First-principles data

* Be2Hf (P6/mmm): HSE06 electronic density of states near the Fermi level (within about 0.4 eV) 0.413 states/eV per atom
* Ta9VGe6 (Amm2), neutral Ta vacancy (next to 6 Ge, 7 Ta and 1 V), 32-atom cell: PBEsol electronic density of states near the Fermi level (within about 0.4 eV) 0.575 states/eV per atom
* Zr3AlN (No. 63), Sc_Zr (15-fold site), 1/18 substitution: SOGGA electronic density of states near the Fermi level (within about 0.4 eV) 0.617 states/eV per atom
* Ti3TaAl8 (Amm2): N12 electronic density of states near the Fermi level (within about 0.4 eV) 0.442 states/eV per atom
* MnFePt2Ni12 (P4/mmm), Al substituting for Ni (next to 2 Mn, 8 Ni and 2 Pt), 1 in 24: PBEsol electronic density of states near the Fermi level (within about 0.4 eV) 1.261 states/eV per atom, degree of spin polarisation around EF -35.88 %, net spin magnetic moment per cell 26.1 μB, largest atomic spin magnetic moment 3.160 μB
* HfTa3Si2 (No. 42), V_Hf^{×}, supercell size: 36 atoms: r²SCAN+SOC electronic density of states near the Fermi level (within about 0.4 eV) 0.516 states/eV per atom
* HfTaAl4 (No. 216), Sc_Hf, 1/4 substitution: PBEsol electronic density of states near the Fermi level (within about 0.4 eV) 0.422 states/eV per atom
* PdCu4Sb (No. 216), V_Cu^{×}, supercell size: 24 atoms: rev-vdW-DF2 electronic density of states near the Fermi level (within about 0.4 eV) 0.434 states/eV per atom